Calculated properties

CH2C adsorbed on Al/Co-terminated CoAl(110)
functional: optB88-vdW//rev-vdW-DF2
remark: the same calculation in rev-vdW-DF2 missed its lab check
E_f (vs. CH₄(g), H₂(g)): 1.78 eV

TaH adsorbed on N-terminated ε-TaN(10-11)
functional: optB88-vdW//rev-vdW-DF2
remark: the same calculation in rev-vdW-DF2 missed its lab check
energy of formation from Ta(s) and H₂(g): 0.44 eV

CH3N(C)CH3 adsorbed on Co(0001)
functional: optB88-vdW//rev-vdW-DF2
remark: the same calculation in rev-vdW-DF2 missed its lab check
formation energy (gas-phase references: CH₄, NH₃, H₂): 2.35 eV

self-trapped holes (a peroxide at charge +2) in amorphous In-Ga-Zn oxide (In:Ga:Zn = 1:2:1), on atoms within a few Å of an O site at the top of the valence band, originally bonded to Zn at 1.89 Å, Zn at 1.92 Å, Zn at 1.94 Å, Fermi level at the conduction band minimum, against the perfect film
functional: DD-PBE0
remark: a learned potential made the glass; not checked against measurements, and a related check on crystals missed; one site in one model; includes a lasting rearrangement of the glass
formation energy of the defect in the +2 charge state: 5.02 eV

adsorbed CH₃CNHCH on Rh(111)
functional: optB88-vdW//rev-vdW-DF2
remark: the same calculation in rev-vdW-DF2 missed its lab check
formation energy (gas-phase references: CH₄, NH₃, H₂): 2.48 eV

Ru(Me-amd)(CO) adsorbed on Ru(10-15), Me-amd: N,N'-dimethylacetamidinate
functional: r²SCAN+rVV10//rev-vdW-DF2
remark: the same calculation in rev-vdW-DF2 missed its lab check
formation energy E_f with respect to solid ruthenium and gaseous CH₄, NH₃, H₂O and H₂: 3.72 eV

Mo((CH3)3CN)2(HN(CH3)2)(NH2) adsorbed on Mo/N-terminated β-Mo2N(001)
functional: r²SCAN+rVV10//rev-vdW-DF2
remark: the same calculation in rev-vdW-DF2 missed its lab check; the program warned about an electronic state
reaction energy to form it from solid molybdenum and gaseous CH₄, NH₃ and H₂: 3.92 eV

CH₃CH adspecies on the Si termination of tetragonal WSi₂(112)
functional: r²SCAN+rVV10//rev-vdW-DF2
remark: the same calculation in rev-vdW-DF2 missed its lab check; the surface itself rearranges
E_f (vs. CH₄(g), H₂(g)): 1.19 eV

Hf(N(CH3)2)2(NH3) adsorbed on Hf/N-terminated HfN(100)
functional: RPBE//rev-vdW-DF2
remark: the same calculation in rev-vdW-DF2 missed its lab check; the program warned about an electronic state
reaction energy to form it from solid hafnium and gaseous CH₄, NH₃ and H₂: 3.26 eV

CH₃CH₂CH₂C* on Si-terminated NbSi₂(10-12)
functional: r²SCAN+rVV10//rev-vdW-DF2
remark: the same calculation in rev-vdW-DF2 missed its lab check
E_f (vs. CH₄(g), H₂(g)): 2.78 eV

H_i near the a-HfO₂/a-SiO₂ interface, 4.0 Å from interface 2 in a-SiO₂, bonded to 1 O for q = +1 and to 1 Si for q = -1, E_F at the VBM of a-HfO₂, relative to H₂ molecules
functional: HISS
remark: one site in one model; its depth differs with its charge; not checked against measurements
formation energy, charge state +1: -2.98 eV

CHOH on the mixed cobalt/silicon-terminated CoSi₂ (110) surface
functional: optB88-vdW//rev-vdW-DF2
remark: the same calculation in rev-vdW-DF2 missed its lab check
formation energy (gas-phase references: CH₄, H₂O, H₂): 1.31 eV

Ti(cyclo[CCHCHCHCHCH])(C6H6) adsorbed on Al-terminated Al3Ti(110)
functional: r²SCAN+rVV10//rev-vdW-DF2
remark: the same calculation in rev-vdW-DF2 missed its lab check
formation energy relative to Ti(s), CH₄(g) and H₂(g): 13.25 eV

SiH3SiHSiH3 adsorbed on Si-terminated C54-TiSi2(111) precovered with 8.8 Br per nm², 1.36 nm² cell
functional: r²SCAN+rVV10//rev-vdW-DF2
remark: the same calculation in rev-vdW-DF2 missed its lab check on clean surfaces; the surface itself rearranges; the layer rearranges into a higher form than its reference, and a lower one may exist; the layer has a lower arrangement that the search missed; the search may have missed a lower arrangement of the layer; may include a further rebuilding of the surface; the layer is metastable
E_f (vs. SiH₄(g), H₂(g)): 0.02 eV
change in adsorption energy relative to the clean surface (positive = weaker binding): 0.69 eV

C2H5 adsorbed on Al-terminated Al3Ta(110)
functional: optB88-vdW//rev-vdW-DF2
remark: the same calculation in rev-vdW-DF2 missed its lab check
E_f (vs. CH₄(g), H₂(g)): 0.93 eV

CNH2 adsorbed on Si-terminated IrSi(011) (axes b < a < c)
functional: optB88-vdW//rev-vdW-DF2
remark: the same calculation in rev-vdW-DF2 missed its lab check
formation energy (gas-phase references: CH₄, NH₃, H₂): 1.42 eV

interstitial F in amorphous In-Ga-Zn-O with an In:Ga:Zn atomic ratio of 2:2:1, site occupied as fluoride at defect charge -1, In cations 2.16, 2.19 and 2.62 Å from F, electron chemical potential at the CBM, ½F₂ reference state
functional: r²SCAN
remark: a learned potential made the glass; not checked against measurements; one site in one model
formation energy of the defect in the -1 charge state: -3.66 eV

interstitial O in amorphous In-Ga-Zn oxide (In:Ga:Zn = 2:1:2), mean over sites, Fermi level at the conduction band minimum, against ½O2
functional: DD-PBE0
remark: a learned potential made the glass; not checked against measurements, and a related check on crystals missed
formation energy of the defect in the 0 charge state: 0.88 eV
formation energy of the defect in the -2 charge state: -1.29 eV

N on O's site in amorphous InGaZnO4, at an O site originally bonded to Ga at 1.93 Å, Zn at 1.95 Å, Ga at 1.97 Å, Fermi level at the conduction band minimum, against ½N2 and ½O2
functional: HSE
remark: a learned potential made the glass; not checked against measurements, and a related check on crystals missed; one site in one model
formation energy of the defect in the -1 charge state: 4.10 eV

adsorbed CHCHCCHCHC on Ni(111)
functional: optB88-vdW//rev-vdW-DF2
remark: the same calculation in rev-vdW-DF2 missed its lab check
E_f (vs. CH₄(g), H₂(g)): 6.71 eV

Ti(HCl)(NH₂)Cl on the mixed nitrogen/titanium-terminated TiN (100) surface
functional: r²SCAN+rVV10//rev-vdW-DF2
remark: the same calculation in rev-vdW-DF2 missed its lab check
reaction energy to form it from solid titanium and gaseous HCl, NH₃ and H₂: -3.54 eV

CF3C(O)2CHC(O)O adsorbed on Cu(111)
functional: rev-vdW-DF2
remark: this method missed its lab check
formation energy with H₂O(g), CH₄(g), HF(g) and H₂(g) as reference species: 8.54 eV

BO* on mixed Ru/Si-terminated RuSi(110) (CsCl structure)
functional: RPBE//rev-vdW-DF2
remark: the same calculation in rev-vdW-DF2 missed its lab check
formation energy (gas-phase references: BH₃, H₂O, H₂): -1.26 eV

an O vacancy in amorphous In-Ga-Zn oxide (In:Ga:Zn = 1:1:4), mean over 5 sites with 4 Zn around the O site, Fermi level at the conduction band minimum, against ½O2
functional: HSE
remark: a learned potential made the glass; not checked against measurements; some of its traps are shallow in r2SCAN, and may ionise in a larger cell
formation energy of the defect in the 0 charge state: 3.69 eV